Task: estimate the r²SCAN+rVV10 result for the reaction B-N + H2 → B-H + H-N of one molecule with one B-N bond in amorphous SiBCN containing 8 atomic percent hydrogen (modeled as Si28B24N54C8H10) (at one 1.46 Å bond picked for a low transition state, with the attacked B bonded to 1 N and 2 C, and the leaving N to 1 B and 2 Si at angles of 98° and 130° to the bond, with the molecule beside it, before it reacts) (remark: the glass is a bond-switching model).
Answer: q_Bader(attacked B) 1.93 e, partial charge (Bader) on the leaving N -2.31 e, AIM charge on the attacking hydrogen atom from the reactant molecule -0.01 e and Bader charge on the transferred H atom 0.00 e

Q: What does r²SCAN+rVV10 give for the reaction B-N + H2 → B-H + H-N of one molecule with one B-N bond in sp²-bonded a-BN (at one 1.48 Å bond picked for a low transition state, with the attacked B bonded to 3 N, and the leaving N to 3 B at angles of 102° and 143° to the bond, before the molecule comes) (remark: the glass is a bond-switching model)?
A: The q_Bader(attacked B) is 2.28 e and the partial charge (Bader) on the leaving N is -2.26 e.